compound	symmetry	system	method	remark	me* [mₑ]
Al₆SbP₂As₃	P31m	-	PBE	-	0.16
ScGe₂SbSe₅	P3m1	nanosheet, layer number N = 1	LDA	-	0.94
Cd₈S₄TeSe₃	P3m1	-	PBE	-	0.08
In₃GaAl₄P₆As₂	Cm	-	PBEsol	-	0.14
Au₂SbAsO₈	C2	-	PBEsol	-	2.20
AgCdAsS₃	Cc	-	r2SCAN	-	0.44
WMoS₃Se	Cm	-	rev-vdW-DF2	doubtful	0.64
Al₆PSb₂As₃	Pm	-	mBJ	doubtful	0.26
CsRbPdBrCl₅	Imm2	-	r2SCAN	doubtful	0.76
CdI2-type HfS₂	-	nanosheet, 3-layer stack	PBE+D3(BJ)	-	0.44
Ge₂SeTe	P2₁/m	nanosheet, layer number N = 1	vdW-DF-cx	doubtful	0.36
Na₈Se₃S	Pm-3m	-	PBEsol	-	0.24